Computed values

Tl2TeBr2Cl4 (space group I4/m) by r²SCAN+rVV10 → mean Bader charge (Tl) 0.77 e, mean Bader charge (Te) 1.70 e, mean Bader charge (Br) -0.47 e, mean Bader charge (Cl) -0.57 e
Mn<sub>5</sub>WP<sub>6</sub>O<sub>24</sub> (space group #1) by r²SCAN+U → magnetisation 0.077 T
intermetallic Ti<sub>3</sub>Zn (space group #221) by r2SCAN → field gradient Vzz (Ti) -0.77 ×10²¹ V/m², field gradient's asymmetry (Ti) 0.00, quadrupole coupling size (Ti) 4.59 MHz, highest NQR line (Ti) 0.984 MHz, field gradient Vzz (Zn) -0.24 ×10²¹ V/m², field gradient's asymmetry (Zn) 0.00
Tl<sub>3</sub>K<sub>3</sub>GeBr<sub>8</sub> (space group #166) by r²SCAN+rVV10 → distance to the next valence band 0.04 eV
intermetallic Mg<sub>6</sub>PtBi<sub>2</sub> (space group #189) by r2SCAN → plasma frequency 4.19 eV, rms Fermi velocity 5.93 ×10⁵ m/s, resistivity times mean free path 17.8 ×10⁻¹⁶ Ω m², lowest plasma frequency 3.72 eV, highest plasma frequency 5.00 eV, resistivity times mean free path along best axis 13.3 ×10⁻¹⁶ Ω m²
C<sub>7</sub>H<sub>6</sub>N<sub>2</sub>O<sub>8</sub> (space group #5) by r²SCAN+rVV10 shifted to the HSE06 gap → onset of direct absorption at 1 per μm 3.47 eV, calculated onset above band gap 0.17 eV, onset of direct absorption at 10 per μm 3.47 eV, direct absorption at 589 nm 0.00 per μm, efficiency of an ideal solar cell 0.5 μm thick by direct absorption 1.3 %
intermetallic Ni<sub>2</sub>Ga (space group #12) by r2SCAN → states at the Fermi level per eV per atom of its element (Ni 3d) 0.52, states at the Fermi level per eV per atom of its element (Ga 4s) 0.035, states at the Fermi level per eV per atom of its element (Ga 4p) 0.19
La2Ni3Si (space group Fmmm) by r2SCAN → nearest neighbours (Ni–Si) 2.30 Å, nearest neighbours (La–Ni) 3.11 Å
francium cobalt oxide (FrCo<sub>3</sub>O<sub>6</sub>) (space group #12) by r²SCAN+U → energy above hull 0.0 meV/atom, density 5.56 g/cm³, formation energy with spin-orbit coupling -1.219 eV/atom
intermetallic La<sub>2</sub>RhZn (space group #11) by r2SCAN → plasma frequency 3.11 eV, rms Fermi velocity 3.69 ×10⁵ m/s, resistivity times mean free path 20.1 ×10⁻¹⁶ Ω m², lowest plasma frequency 2.87 eV, highest plasma frequency 3.35 eV, resistivity times mean free path along best axis 17.2 ×10⁻¹⁶ Ω m²
iron titanium vanadium oxide (FeTiV<sub>4</sub>O<sub>12</sub>) (space group #5) by r²SCAN+U → formation energy -2.41 eV per atom
silver manganese telluride (Ag<sub>4</sub>MnTe<sub>4</sub>) (space group #121) by r²SCAN+rVV10 → shear modulus 7.6 GPa, Young's modulus 21.5 GPa, Poisson ratio 0.42, density 6.49 g/cm³, hydrostatic bulk modulus 44.7 GPa, universal anisotropy index 0.66
intermetallic Mg<sub>3</sub>Pt<sub>2</sub> (space group #71) by r2SCAN → elastic constant (C11) 174 GPa, elastic constant (C12) 77.0 GPa, elastic constant (C13) 64.1 GPa, elastic constant (C22) 238 GPa, elastic constant (C23) 55.9 GPa, elastic constant (C33) 127 GPa
intermetallic Sc<sub>6</sub>Ni<sub>2</sub>Cu (space group #71) by r2SCAN → width of hyperbolic range 0.00 eV, mean interband ε2 from 800 to 2500 nm 41
rubidium scandium uranium selenide (Rb<sub>3</sub>ScU<sub>2</sub>Se<sub>6</sub>) (space group #12) by HSE06 → calculated band gap 0.90 eV
wurtzite LiBr by r2SCAN → bulk modulus 21 GPa; vs experiment: LiBr (NaCl structure, Fm-3m): bulk modulus 23.8 GPa (298 K, adiabatic)
barium titanium vanadium oxide (Ba<sub>3</sub>Ti<sub>2</sub>VO<sub>8</sub>) (space group #164) by r²SCAN+U → bulk over shear modulus 1.87, longitudinal sound speed 5.45 km/s, transverse sound speed 3.04 km/s, mean sound speed 3.39 km/s, Debye temperature 404 K, minimum lattice thermal conductivity 1.0 W/(m K)
titanium tantalum boride (TiTaB) (space group #63) by r2SCAN → field gradient Vzz (Ti) -1.13 ×10²¹ V/m², field gradient's asymmetry (Ti) 0.87, quadrupole coupling size (Ti) 6.73 MHz, highest NQR line (Ti) 1.33 MHz, field gradient Vzz (Ta) 3.43 ×10²¹ V/m², field gradient's asymmetry (Ta) 0.70
sodium scandium rhenium oxide (Na<sub>2</sub>ScReO<sub>6</sub>) (space group #148) by r2SCAN → electron effective mass 0.66 electron masses
intermetallic Ca<sub>5</sub>Al<sub>2</sub>Bi (space group #140) by r2SCAN → elastic constant (C11) 59.6 GPa, elastic constant (C12) 17.8 GPa, elastic constant (C13) 23.5 GPa, elastic constant (C33) 37.1 GPa, elastic constant (C44) 24.3 GPa, elastic constant (C66) 27.8 GPa
intermetallic Mg<sub>2</sub>AgAu<sub>4</sub>Al (space group #166) by r2SCAN → shear modulus 26.2 GPa, Young's modulus 72.9 GPa, Poisson ratio 0.39, density 11.8 g/cm³, hydrostatic bulk modulus 110 GPa, universal anisotropy index 7.3
AlAgTeSe (space group #24) by r²SCAN+rVV10 → bulk modulus 53 GPa
palladium gallium phosphide (Pd<sub>7</sub>GaP<sub>2</sub>) (space group #139) by r2SCAN → electrons per atom (filled shells, Pd 4d) 9.2, band centre from the Fermi level (filled shells, Pd 4d) -3.52 eV, electrons per atom (filled shells, Ga 4s) 1.2, band centre from the Fermi level (filled shells, Ga 4s) -6.75 eV, electrons per atom (filled shells, Ga 4p) 2.0, band centre from the Fermi level (filled shells, Ga 4p) -3.92 eV
monoclinic K3ZnB5O10 (space group P21/c, monoclinic) by r2SCAN → distance to the next valence band 0.00 eV
intermetallic Ti<sub>3</sub>InBi<sub>5</sub> (space group #191) by r²SCAN+rVV10 (remark: elastically unstable) → density 8.59 g/cm³
rubidium europium chloride (RbEuCl<sub>3</sub>) (space group #62) by r²SCAN+rVV10 → field gradient Vzz (Rb) -1.75 ×10²¹ V/m², field gradient's asymmetry (Rb) 0.42, quadrupole coupling size (Rb) 5.65 MHz, highest NQR line (Rb) 2.91 MHz, field gradient Vzz (Eu) 1.36 ×10²¹ V/m², field gradient's asymmetry (Eu) 0.90
InHCl (space group I4/mmm) by r²SCAN+rVV10 → formation energy -0.64 eV per atom
intermetallic CrCo<sub>5</sub>Ga<sub>4</sub> (space group #123) by r2SCAN → electrons per atom (filled shells, Ga 4p) 2.4, band centre from the Fermi level (filled shells, Ga 4p) -4.51 eV
Li16Nb2ON8 (space group R-3) by r²SCAN shifted to the HSE06 gap → onset of direct absorption at 1 per μm 4.61 eV, calculated onset above band gap 0.09 eV, onset of direct absorption at 10 per μm 4.76 eV, direct absorption at 589 nm 0.00 per μm, efficiency of an ideal solar cell 0.5 μm thick by direct absorption 0.0 %
rhenium cobalt boride (ReCoB) (space group #62) by r2SCAN → unscreened plasma energy of free electrons 2.98 eV, least unscreened plasma energy over polarisations 2.19 eV, plasmonic quality −ε1/ε2 at 633 nm 0.08, sunlight absorbed by an opaque piece 38 %, daylight through a 10 nm film 14 %, width of hyperbolic range 0.00 eV
Ir2Pt (space group Immm) by r2SCAN → formation energy 0.07 eV per atom
cobalt germanide (Co<sub>7</sub>Ge<sub>4</sub>) (space group #187) by r²SCAN + spin-orbit coupling → magnetic anisotropy constant 0.61 MJ/m³, magnetic anisotropy energy 0.13 meV per magnetic atom